{"compound": "SiH3Cl adsorbed on the clean m-HfO2(-111) surface", "system": "coverage 0.76 per nm², reacted: split into SiH3 (on O) and Cl (on Hf), 1 Si-Cl bond opened", "method": "rev-vdW-DF2//r2SCAN+rVV10", "remark": "not checked against measurements; other products may be lower", "reactive adsorption energy E_ads vs. gas-phase adsorbate (more negative = stronger binding) [eV]": -2.04}
{"compound": "aniline adsorbed on fluorinated MgO(111), with 13.1 bridging F per nm²", "system": "coverage 1.09 per nm², intact", "method": "r2SCAN+rVV10", "remark": "not checked against measurements", "E_ads (negative for stable adsorption) [eV]": -0.50}
{"compound": "OCFO(ads) → CFO(ads) + O(ads) on the Ir(100) surface", "method": "r2SCAN+rVV10//rev-vdW-DF2", "remark": "the same calculation in rev-vdW-DF2 missed its lab check", "forward barrier E_a,fwd, referenced to the adsorbed reactant [eV]": 0.71}
{"compound": "CH3Br surface species on tetragonal MoSi2(110) with Mo and Si in the outermost layer", "method": "optB88-vdW//rev-vdW-DF2", "remark": "the same calculation in rev-vdW-DF2 missed its lab check on binding energies", "ΔG_ads (harmonic approximation, 200 °C, 10 Pa) [eV]": 0.26, "ΔG_ads (harmonic approximation, 300 °C, 10 Pa) [eV]": 0.48, "ΔG_ads (harmonic approximation, 400 °C, 10 Pa) [eV]": 0.70}
{"compound": "gaseous Y(OAc)3", "system": "name: tris(acetato)yttrium", "method": "ωB97M-V//ωB97X-D3(BJ)", "remark": "the ion is at best metastable", "Y 5s contribution to the orbital occupied by the extra electron at the optimized anion geometry [%]": 37, "Y 4d contribution to the orbital occupied by the extra electron at the optimized anion geometry [%]": 22, "fraction of the excess-electron orbital not spanned by the occupied free-atom shells at the anion equilibrium geometry [%]": 35, "RMS radius of the excess-electron orbital in the relaxed anion [Å]": 3.0}
{"compound": "structurally distorted (100)-oriented cubic TaN with a bare surface", "system": "surface Ta atom (bonded to 5 N, and to N of the adsorbate; 0.7 Å below the adsorbate-free surface's top heavy atom) beside intact adsorbed trisilylamine, coverage 0.65 per nm²", "method": "PBEsol ΔSCF on r2SCAN+rVV10 geometries", "remark": "its lab check passed, but had no case like this; the thin slab distorts; the surface is metastable, as it has a lower form; the slab is probably too thin, so it may be 0.4 eV off; its calibration, in a metal, may not carry over; at best metastable, as a reacted form is lower; a bond of the surface opens", "Ta 4f7/2 binding energy (referenced to the Fermi level, calibrated to one measured line) [eV]": 23.62}
{"compound": "non-crystalline CaMgSi2O6", "system": "reaction Mg-O + HF → Mg-F + H-O of one molecule with one Mg-O bond, mean over 3 typical bonds", "method": "PBE0-D3(BJ) on r2SCAN+rVV10 geometries", "remark": "the same calculation in r2SCAN+rVV10 missed its lab check on reaction energies; a learned potential made the glass; the search is unsure in glasses with a metal; many such bonds gave no path; at some sites the attacked bond doesn't fully break", "product-state energy with the free molecule plus empty glass as the zero of energy (negative = more stable) [eV]": -0.43}
{"compound": "dissociation of adsorbed Ta(CH3)3Cl2 into adsorbed Ta(CH2)(CH3)2Cl2 and H on the Ta-covered, Si-terminated TaSi2(10-12) surface (17.7 Ta nm⁻²)", "system": "1.53 nm² cell", "method": "optB88-vdW//rev-vdW-DF2", "remark": "the same calculation in rev-vdW-DF2 missed its lab check on clean surfaces' barriers; the layer has a lower arrangement that the search missed", "TS energy vs. gas-phase reactant [eV]": -4.60, "TS energy shift, covered minus clean surface, gas-referenced [eV]": -4.04}
{"compound": "bare alpha-quartz SiO2 (0001) with bridging-oxygen (siloxane) termination", "system": "reaction NH3 → NH2* + H* (dissociative adsorption), 1.44 nm² cell", "method": "r2SCAN+rVV10", "remark": "another bond may react more easily; may be largely strain; charges from the smooth valence density", "Q_Bader (gas-derived atoms, adsorbed products) [e]": -0.08}
{"compound": "amorphous indium gallium zinc oxide with an atomic ratio of In:Ga:Zn = 4:1:1", "system": "In atom (bonded to 6 O; to 7 O without the defect; 2.52 Å from the defect) at an O vacancy (charge +2; the missing O was bonded to 4 In; nearest metals In at 2.2 Å, In at 2.4 Å, In at 2.5 Å, In at 2.7 Å and In at 3.6 Å)", "method": "LAK on r2SCAN geometries", "remark": "such values missed their lab check, which had only other elements; a learned potential made the glass", "quadrupole coupling constant C_Q of ¹¹⁵In [MHz]": 177}
{"compound": "bare Au(111)", "system": "reaction N2H4 → NH2* + NH2* (dissociative adsorption), 1.16 nm² cell", "method": "r2SCAN+rVV10", "ZPE(TS) − ZPE(adsorbed state) [eV]": -0.16, "zero-point vibrational energy (ZPVE) correction to the TS energy, relative to the separated reactants [eV]": -0.09, "zero-point vibrational energy (ZPVE) correction to the adsorption energy of the reactant before it reacts [eV]": 0.06, "zero-point vibrational energy (ZPVE) correction to the reaction energy of the product relative to the separated reactants [eV]": -0.12}
{"compound": "vapor-phase ligand metathesis of SiHCl2CH3 with Al(CH3)3 giving SiCl2(CH3)2 and AlH(CH3)2", "method": "PBE0-D3(BJ)//ωB97X-D3(BJ)", "remark": "not checked against measurements", "ΔH_rxn at 298 K [kJ/mol]": -14.6}
{"compound": "B1 PbSe", "system": "tin on the selenium site", "method": "hybrid DFT (HSE06)", "remark": "a further charge may be stable; this method missed its lab check", "most positive stable charge [e]": 4}
{"compound": "orthorhombic (Pca2_1) Hf0.5Zr0.5O2(001) ferroelectric capacitor with Mo(110) electrodes at zero bias", "system": "8 cation planes thick, ordered alloy, bcc Mo strained to fit the film, abrupt single-domain model, polarization counted from cubic fluorite, polarized from bottom to top, with one added O atom in the top electrode, one per 79 Å², neutral cell, planes counted from the interface that the polarization points away from", "method": "r2SCAN+rVV10", "remark": "not checked against measurements", "average Bader charge of the cations in cation plane 1 [e]": 2.45, "average Bader charge of the cations in cation plane 2 [e]": 2.67, "average Bader charge of the cations in cation plane 3 [e]": 2.67, "average Bader charge of the cations in cation plane 4 [e]": 2.67, "average Bader charge of the cations in cation plane 5 [e]": 2.67, "average Bader charge of the cations in cation plane 6 [e]": 2.67}
{"compound": "amorphous Ga-Zn oxide (Ga:Zn = 1:2)", "system": "Zn atom (neighbours O at 1.97 and 1.97 Å; H at 1.62 Å; nearest metal Ga at 2.74 Å; 1.22 Å from the defect) at an O vacancy holding one H (charge 0; as H on metal; the missing O was bonded to 1 Ga and 2 Zn; nearest metals Zn at 1.2 Å, Ga at 1.7 Å, Zn at 2.5 Å, Zn at 3.3 Å and Ga at 3.4 Å)", "method": "LAK on r2SCAN geometries", "remark": "a learned potential made the glass; it may ionize in a larger cell; this form is never the stable one in HSE06", "l = 0 component of the spin population in the atom's PAW augmentation sphere [electrons]": 0.008, "p spin population ρ_p inside the atom's PAW sphere [electrons]": 0.048, "n_d↑ − n_d↓ in the atom's PAW sphere [electrons]": 0.018}
{"compound": "Si(OH)3-OSi(NH2)3 in water", "system": "before any attack on the bond shown by the dash", "method": "B3LYP-D4/C-PCM", "Si(central)–O(leaving) bond length [Å]": 1.632}